## gas-phase DEA reaction e⁻ + Si2H4 → SiH2⁻ + SiH2, parent molecule: disilene
r²SCAN-D4//ωB97X-D3(BJ) results
remark: not checked against measurements
thermochemical threshold at 0 K: 1.61 eV

## unsupported 3-cation-layer (100) slab cleaved from ferroelectric o-HfO2 (Pca21), polar axis [001], no adsorbates
r²SCAN on r²SCAN+rVV10 geometries results
remark: not checked against measurements
polymorph energy of the bulk from which the slab was cut, measured from the monoclinic (P21/c) bulk: 61.7 meV per cation

## gas-phase reaction V(NCO)4 → V(NCO)3 + NCO
ωB97M(2)//PBE0-D3(BJ) results
remark: not checked against measurements
bond dissociation enthalpy (BDE) at 298 K: 336.3 kJ mol⁻¹

## silver atom replacing selenium in a free-standing 2H-MoSe2 monolayer
dielectric-dependent range-separated hybrid r²SCAN results
remark: such values missed their lab check
E(+/0) - E_VBM: 0.89 eV
E_CBM - E(+/0): 1.54 eV
Fermi-level position of the +1/0 charge-state transition, with the vacuum level as zero: -5.09 eV
E(0/−) - E_VBM: 1.74 eV
E_CBM - E(0/−): 0.69 eV
Fermi-level position of the 0/-1 charge-state transition, with the vacuum level as zero: -4.24 eV

## initially clean anatase TiO2(101) after adsorption of 7.8 HCl/nm², surface unit cell of 1.16 nm²
r²SCAN+rVV10 results
number of cleaved back bonds in the supercell: 0.0

## Cu [Fm-3m], unsupported 0.76-nm-thick nanosheet with (110) faces, made, 6 layers of atoms, upper face decorated with ordered nitrogen adatoms (5.5 nm⁻²), J ∥ [001], T = 300 K
PBEsol on rescaled r²SCAN geometries results
remark: not checked against measurements
ballistic conductance per unit width at E − E_F = -0.2 eV: 6.34 G₀/nm
ballistic conductance per unit width at E − E_F = -0.1 eV: 5.77 G₀/nm
ballistic conductance per unit width at E − E_F = +0.1 eV: 5.33 G₀/nm
ballistic conductance per unit width at E − E_F = +0.2 eV: 6.14 G₀/nm

## dissociation of adsorbed Al(CH3)ClF into Al(CH3)Cl* and F* on Al-terminated Al3Ta(110)
r²SCAN+rVV10//rev-vdW-DF2 results
remark: the same calculation in rev-vdW-DF2 missed its lab check; the top lies below the separated reactants or products
intrinsic activation energy of the surface step, from the adsorbed reactant: 0.69 eV
apparent activation barrier, referenced to the gas-phase reactant: -1.57 eV

## first transition state in the aqueous cleavage of the Si-C bond of Si(OH)3-CH2SiH3 (a cluster model of SiC or SiCO) by HF2⁻, 2 further explicit waters, etchant at 1 mol/L, associative path; at this point: Si-F forms
B3LYP-D4/C-PCM results
distance between the central Si and the leaving C: 1.857 angstrom
magnitude of the unstable-mode frequency: 148 1/cm
d(Si–F) of the forming bond: 2.263 angstrom
attack angle relative to the bond to the leaving group: 84 deg

## H2 adsorbed on Mo(110) precovered with 12.5 CO per nm², 1.12 nm² cell
r²SCAN+rVV10//rev-vdW-DF2 results
remark: the same calculation in rev-vdW-DF2 missed its lab check on clean surfaces; it may split as it lands; it binds differently on the clean surface
adsorption energy relative to that on the clean surface (positive = destabilized): 0.46 eV

## InGaZnO4 [P2/m], W on In's site next to a vacancy of In, Ga and Zn ordered in rows, charge +2, spin 1, on the In site with 6 O at a mean 2.19 Å and the In site with 6 O at a mean 2.19 Å, about C2 symmetry, nucleus: In with 6 O at 2.11 to 2.22 Å, 2.22 Å from the atom with the most spin, mean of 2 alike
PBEsol on HSE06 geometries results
remark: the isotropic part lacks core polarization
¹¹⁵In isotropic hyperfine constant: -53.7 MHz
axial component of the ¹¹⁵In hyperfine tensor, (A∥ − a_iso)/2: -0.54 MHz

## In-Zn-O in the amorphous phase (In:Zn at. ratio 1:1), O atom (bonded to 1 In and 3 Zn; 3.27 Å from the defect) at an O vacancy holding one H (charge +1; as H on metal; the missing O was bonded to 4 In; nearest metals In at 2.1 Å, In at 2.2 Å, In at 2.2 Å, In at 2.4 Å and Zn at 3.5 Å)
HSE06 on r²SCAN geometries results
remark: such values missed their lab check; a learned potential made the glass
C_Q(¹⁷O): -4.09 MHz

## Ag [Fm-3m], isolated [110] nanowire with a diameter of 0.55 nm, made, longitudinal transport at 300 K, 4 atoms per period
PBEsol + non-self-consistent spin-orbit coupling on rescaled r²SCAN geometries results
remark: not checked against measurements
ballistic conductance: 3.00 G₀
ballistic conductance per unit cross-sectional area: 1.00 ×10¹⁵ S/m²
conductance per unit cross section relative to bulk in the ballistic limit: 1.08
fraction of bulk conductivity at the same constant scattering time: 1.06

## aqueous conversion of [WO2(C2H4NO2)(OH)2]⁻ (distorted octahedral, singlet, ligand bound by 1 amine N and 1 carboxyl O) to [WO3(C2H4NO2)]⁻ (trigonal bipyramidal, singlet, ligand bound by 1 amine N and 1 carboxyl O), balanced by liquid water; ligand, in any protonation state: glycinate
ωB97M-V/SMD//B3LYP-D4 with no outer waters results
remark: not checked against measurements
standard-state Gibbs free energy change (25 °C): 19.0 kJ mol⁻¹

## a-InGaZnO (In:Ga:Zn = 2:1:1), O atom (neighbours Zn at 1.92 Å (which has 4 O), Zn at 1.95 Å (4 O), In at 2.20 Å (5 O), In at 2.28 Å (5 O); 2.63 Å from the defect) at an O vacancy holding two H (charge +1; as two H on metals; the missing O was bonded to 1 In, 1 Ga and 2 Zn; nearest metals In at 1.8 Å, Zn at 2.2 Å, Zn at 2.2 Å, Ga at 2.3 Å and Zn at 3.5 Å)
r²SCAN results
remark: a learned potential made the glass; the structure isn't a minimum in HSE06; this form is never the stable one in HSE06
s-projected atomic spin population (PAW sphere): 0.002 electrons
atomic p spin population (PAW sphere): 0.067 electrons

## gas-phase dissociative electron attachment e⁻ + Al(OMe)2 → Al(OMe) + OCH3⁻
ωB97M-V//ωB97X-D3(BJ) results
remark: not checked against measurements
thermochemical threshold at 0 K: 1.01 eV

## a-In2O3, O atom (neighbours In at 1.99 Å (which has 5 O), In at 2.06 Å (6 O), In at 2.11 Å (6 O)), defect-free, melt-quenched sample 3, broadened by 1 eV, energy scale aligned to the experimental peak of ZnO
r²SCAN with half a core hole results
remark: such values missed their lab check; a learned potential made the glass
O K-edge XANES onset energy at σ = 0.25 Mb: 531.51 eV
centre of gravity of the oxygen K-edge X-ray absorption spectrum over 528–548 eV: 538.74 eV
energy position of peak 1 of 5 in the O K-edge X-ray absorption near-edge structure: 533.3 eV
energy of the 2nd of 5 peaks in the O K-edge XANES: 536.0 eV
photon energy at the 3rd of 5 O K-edge absorption maxima: 537.9 eV
energy of the 4th of 5 peaks in the oxygen K-edge X-ray absorption spectrum: 539.8 eV

## monoclinic ZrO2, H–Si complex (H_i–Si_Zr), charge +1, C1 symmetry, local vibrational mode: the 5th highest of 6, mainly a stretch of O-Si
r²SCAN results
fractional contribution to the kinetic energy of the mode from one oxygen atom located 1.65 Å from the defect silicon: 0.42
mode kinetic energy fraction on the defect Si: 0.39
fractional contribution to the kinetic energy of the mode from one oxygen atom located 1.69 Å from the defect silicon: 0.06
fractional contribution to the kinetic energy of the mode from one oxygen atom located 1.64 Å from the defect silicon: 0.03

## perovskite phase of CaTiO3, (111) film clamped to the lattice of SrRuO3, space group Pc
GGA-PBEsol results
remark: not checked against measurements
E(strained) − E(stress-free): 55.4 meV per formula unit
mean in-plane stress (positive for tension): 6.4 GPa
biaxial misfit strain (+ tensile, − compressive): 2.53 %

## reaction Pt(CH3)2(CO)2(g) + SiH3CH3(g) → PtSi(s) + 2 CO(g) + 3/2 H2(g) + 3 CH3(g)
ωB97M(2) with measured sublimation enthalpies and rev-vdW-DF2's formation energy of the solid results
remark: the same calculation in ωB97M-V missed its lab check
reaction enthalpy at 298 K: 4.00 eV

## gas-phase dissociative electron attachment e⁻ + HfCp(OH)2 → HfCp(OH)⁻ + OH
ωB97M-V//ωB97X-D3(BJ) results
remark: not checked against measurements
thermochemical threshold at 0 K: 5.25 eV

## one nickel atom on an unsupported, defect-free monolayer of 1T-PtSe2
r²SCAN+rVV10 results
remark: not checked against measurements; may not be converged
barrier to cross the sheet from its landing position: 1.23 eV

## gaseous CuCl(OH2), name: aquachlorocopper
ωB97M-V//ωB97X-D3(BJ) results
Cu 4s contribution to the orbital occupied by the extra electron in the fragmented anion: 73 %
Cl 3p contribution to the orbital occupied by the extra electron in the fragmented anion: 9 %
excess-electron orbital weight outside the occupied shells of the isolated atoms (dissociated anion): 13 %
r.m.s. radius of the captured electron's orbital in the anion after dissociation: 2.1 angstrom

## beta-Ga2O3 [C2/m], interstitial F
HSE06 results
remark: the guest may have taken a host atom's site
shortest F–Ga bond length, q = +3: 1.96 angstrom
shortest F–Ga bond length, q = +2: 1.94 angstrom
shortest F–Ga bond length, q = +1: 1.94 angstrom

## Be–Xe pair (neutral atoms, isolated), lowest electronic state found, unrestricted calculation
scalar-relativistic LDA results
remark: unlike r2SCAN's
net number of unpaired electrons at 1 Å: 0.00
net number of unpaired electrons at 1.1 Å: 0.00
net number of unpaired electrons at 1.6 Å: 0.00